We ran DFT-r2SCAN on substitutional tungsten on the tantalum site (WTa) in Ta₂AlC [P6₃/mmc] and found that its μ(W) is 0.0 μB, its defect relaxation volume is -2.3 Å^3 and its d_min(W-C) is 2.14 angstrom.

When vacancy-mediated migration of tungsten in Ti₅Si₃ [P6₃/mcm] (replacing titanium, with a titanium-site vacancy as its partner) is calculated with DFT-r2SCAN, the local magnetic moment on W in the transition state is 0.0 μB, the relaxation volume ΔV_rel at the transition state is 1.3 Å^3, the d_min(W-Ti) at the TS is 2.56 angstrom and the d_min(W-Si) at the TS is 2.58 angstrom.

When W migration by the interstitial mechanism in MoSi2 [I4/mmm] is calculated with DFT-r2SCAN, the magnetic moment of the tungsten atom in the minimum-energy configuration is 0.0 μB, the defect relaxation volume in the ground state is 28.2 Å^3, the minimum W-Si distance in the ground state is 2.46 angstrom and the minimum W-Mo distance in the ground state is 2.48 angstrom.

We ran DFT-PBEsol on tungsten as a solute on the (111) face of Cu [Fm3̄m] (unreconstructed vicinal (332) surface, close-packed B-type steps (triangular microfacet), terrace width 11.7 Å, W adatom in an fcc hollow site on the terrace, one per 7.6 Å of step length) and found that its μ(W) is 2.3 μB.

We ran DFT-r2SCAN on Wᵢ diffusion in TaSi₂ [P6₂22] and found that its local magnetic moment on W in the transition state is 0.0 μB, its relaxation volume ΔV_rel at the transition state is 24.6 Å^3, its d_min(W-Si) at the TS is 2.30 angstrom and its d_min(W-Ta) at the TS is 2.56 angstrom.